Computed values

| crystal | space group | method | result |
|---|---|---|---|
| K2AgIrCl6 | R-3, rhombohedral | r²SCAN+rVV10 | avg. Bader charge (K) 0.87 e; avg. Bader charge (Ag) 0.68 e; avg. Bader charge (Ir) 1.03 e; avg. Bader charge (Cl) -0.58 e |
| La2Ir4CuSi3 | P-4m2, tetragonal | r²SCAN | dNN(Ir–Si) 2.43 Å; dNN(Ir–Cu) 2.49 Å; dNN(La–Ir) 3.14 Å |
| beta-sodium titanium pyrophosphate | - | r²SCAN+U | second-order elastic constant C11 144 GPa; second-order elastic constant C12 44.7 GPa; second-order elastic constant C13 57.6 GPa; second-order elastic constant C22 86.5 GPa; second-order elastic constant C23 49.7 GPa; second-order elastic constant C33 146 GPa |
| RbCoRhSe3 | P21/m, monoclinic | r²SCAN | net magnetization 0.00 Bohr magnetons per atom |
| alpha-cerium metal | Fm-3m, cubic | r²SCAN | reflectivity for light of wavelength 450 nm 72 %; reflectivity for light of wavelength 550 nm 75 %; reflectivity for light of wavelength 633 nm 71 %; reflectivity for light of wavelength 650 nm 72 % |
| Mg5Rh6Sb | Immm, orthorhombic | r²SCAN | ΔHf -0.60 eV atom⁻¹ |
| SrAl2SiO3N2 | P212121, orthorhombic | r²SCAN shifted to the HSE06 gap | refractive index n along [100] at λ = 589 nm 1.81; n (E ∥ b, λ = 589 nm) 1.80; RI at 589 nm (along c) 1.80 |
| Mg4Ag3Sn | R-3m, rhombohedral | r²SCAN | bulk modulus B0 62 GPa |
| YCu6Ga4 | P-6m2, hexagonal | r²SCAN | dNN(Cu–Ga) 2.40 Å; dNN(Y–Ga) 3.05 Å |
| La8Ti | I4/mmm, tetragonal | r²SCAN | second-order elastic constant C11 51.0 GPa; second-order elastic constant C12 7.8 GPa; second-order elastic constant C13 18.2 GPa; second-order elastic constant C33 40.6 GPa; second-order elastic constant C44 19.1 GPa; second-order elastic constant C66 7.6 GPa |
| MgMnPtO6 | P-31c, trigonal | r²SCAN | magnitude of CQ(Mn) 9.39 MHz; highest NQR transition frequency for Mn 2.82 MHz; Vzz(O) 10.2 ×10²¹ V/m²; asymmetry parameter of the electric field gradient at O 0.16; magnitude of CQ(O) 6.28 MHz; highest NQR transition frequency for O 1.88 MHz |
| OsSi2 (osmium disilicide) | Cmce, orthorhombic | r²SCAN | volume 14.1 Å³ per atom |
| RbNiCoCl6 | P312, trigonal | r²SCAN+U+rVV10 | volume 25.8 Å³ per atom |
| Na3CaMg3AlF14 | R-3m | r²SCAN | CBM effective mass 0.57 m₀ |
| Zr3Co2Au3 | P-62m, hexagonal | r²SCAN | volume 17.3 Å³ per atom |
| K4NpO2(SO4)2Cl | P2/c, monoclinic | r²SCAN | net magnetization 0.11 Bohr magnetons per atom |
| CrIrO4 | Cmmm | r²SCAN+U | avg. Bader charge (Cr) 1.98 e; avg. Bader charge (Ir) 2.02 e; avg. Bader charge (O) -1.00 e |
| RbKFeO3 | P-1, triclinic | r²SCAN+U | ΔHf -1.59 eV atom⁻¹ |
| ZrHTeCl | R3m, rhombohedral | r²SCAN+rVV10 shifted to the HSE06 gap | ordinary refractive index at 589 nm 3.66; RI at 589 nm (along c) 2.87 |
| CaSn2Sb2 | R-3m, rhombohedral | r²SCAN+rVV10 | avg. Bader charge (Ca) 1.41 e; avg. Bader charge (Sn) 0.34 e; avg. Bader charge (Sb) -1.05 e |
| CsPdH3 | P63/mmc, hexagonal | r²SCAN | dNN(Pd–H) 1.80 Å; dNN(Cs–H) 3.21 Å |
| SrCa3Ni | P-1, triclinic | r²SCAN+rVV10 | free-carrier plasma frequency 2.47 eV; Fermi-surface rms average of vF 3.29 ×10⁵ m/s; figure of merit ρ0λ 28.8 ×10⁻¹⁶ Ω m²; lowest plasma frequency ωp 2.21 eV; largest principal value of ωp 2.69 eV; ρλ product along the best axis 25.0 ×10⁻¹⁶ Ω m² |
| GdBiCu2O2S2 | P4mm, tetragonal | r²SCAN | occupation n_6p per Bi atom 1.4; barycentre of the filled part of the Bi 6p band referenced to the valence band edge Ev -5.13 eV; occupation n_3d per Cu atom 9.8; barycentre of the filled part of the Cu 3d band referenced to the valence band edge Ev -2.00 eV; occupation n_2p per O atom 4.9; barycentre of the filled part of the O 2p band referenced to the valence band edge Ev -4.23 eV |
| KMnIn2Cl5 | Cmc21, orthorhombic | r²SCAN+U+rVV10 | ΔHf -1.43 eV atom⁻¹ |